Computed values

formula & space group & case & theory & remark & average electron effective mass [m0] & experiment \\
\hline
ScGeBiSe4 & - & sheet & DFT (LDA) & - & 0.22 & - \\
Mg2TiHfO6 & R3 & - & DFT-PBEsol & doubtful & 3.61 & - \\
Cd3ZnSe4 & Pm & +2.4% uniaxial strain along [100], other dimensions held & DFT (LDA) & - & 0.05 & - \\
Ag2CrO4 & Cmcm & on the lattice of Na2CrO4 & DFT (LDA) & doubtful & 1.40 & - \\
MgCdSn₂O₆ & R3 & under 2.5 GPa & DFT (LDA) & - & 0.22 & - \\
lithium manganese arsenate & I4̄ & uniaxially strained by +1.6% along [001] & mBJ & - & 0.65 & - \\
Ti3SiC4 & P-43m & - & DFT-PBEsol & doubtful & 0.76 & - \\
NaAuRe₂O₈ & I4̄ & - & LDA+U & - & 0.68 & - \\
ordered GaSe₀.₇₅S₀.₂₅ & - & 2D sheet & SCAN & - & 0.25 & - \\
Sn₂HfTiO₆ & I4mm & - & mBJ & doubtful & 1.43 & - \\
TlKMnF₄ & I4mm & - & PBEsol+U & - & 0.65 & - \\
lithium zinc antimonide & P6₃mc & uniaxially strained by -1.2% along [010] & AM05+U & - & 0.31 & - \\
Li3NbS4 & P-43m & - & DFT-r2SCAN & - & 1.89 & - \\
layered Li₂MnO₃ & - & - & vdW-DF & doubtful & 3.67 & - \\
GeSi₂ & Imma & under 3 GPa & DFT (LDA) & doubtful & 0.28 & - \\
TiSn4S8Se2 & P3m1 & - & WC & doubtful: the gap is so narrow that the bands may be inverted & 0.44 & - \\
Ag₄AlGa₃O₈ & P3̄m1 & - & DFT-PBE & - & 0.34 & - \\
MgVAsO6 & Cm & +1.5% uniaxial strain along [001] & DFT-PBEsol & - & 2.84 & - \\
Zn₃Sb₂O₈ & C2/c & - & vdW-DF2 & - & 0.29 & - \\
KLaTi2O6 & P4/mmm & - & DFT (LDA) & - & 0.58 & - \\
anti-K2NiF4-type Ca₄As₂O & - & +2% [001] uniaxial strain, lateral dimensions fixed & TPSS & - & 0.27 & - \\
Mg₂Cd₃HgTe₆ & Cm & - & DFT (LDA) & - & 0.06 & - \\
lonsdaleite (carbon) & P6₃/mmc & - & rSCAN & - & 0.37 & C (diamond, Fd-3m): electron mass 0.386 m_e (single crystal, conductivity, time-resolved cyclotron resonance) \\
LaYSc2O6 & Fm-3m & - & DFT-PBEsol & - & 0.56 & - \\
ordered Mg₀.₇₅Zn₀.₂₅O & Pmmm & - & DFT-PBE & - & 0.30 & - \\
GaAl₄BN₆ & P3m1 & - & DFT-PBE & - & 0.34 & - \\
BaCaTiSnO₆ & I4̄ & - & DFT-PBE & - & 0.72 & - \\
ordered GeSe₀.₅Te₀.₅ & - & 2D sheet & MS2 & doubtful & 0.35 & - \\
CuAlTi₂O₆ & R3 & - & rev-vdW-DF2 & doubtful & 3.03 & - \\
InGa₂AlO₆ & Cm & - & DFT-r2SCAN & - & 0.26 & - \\
In4Ga3BN8 & Pm & - & DFT (LDA) & - & 0.07 & - \\
HgZn3Se2Te2 & Pmm2 & +1.5% uniaxial strain along [100] & WC & - & 0.04 & - \\